formula, case, method, effective number of nearest neighbors of Bi, mean Bi bond length [angstrom], effective number of nearest neighbors of Hf, mean Hf bond length [angstrom], effective number of nearest neighbors of Zr, mean Zr bond length [angstrom]
"antipolar orthorhombic (Pbca) Hf0.5Zr0.5O2 doped with 18.8 cat.% Bi, charge-compensated by oxygen vacancies on 4.69% of the O sites", "σ = 0, single SQS configuration, Hf13Zr13Bi6O61", r2SCAN+rVV10, 5.4, 2.282, 6.5, 2.128, 6.5, 2.145